the learned potential PET-OMat, at its own relaxed structure and not DFT's predicts that NdPbSb$_2$ (Pmmn) has a volume after relaxation with a machine learning potential of 31.67 Å^3/atom, a ML-potential energy of formation for structures optimised with the same potential of -0.568 eV per atom and a ML-potential decomposition energy (negative if stable, all structures relaxed with the same potential) of 32 meV per atom.